* InGaSeS [P-3m1]: HSE06+D3 volume 25 Å3/atom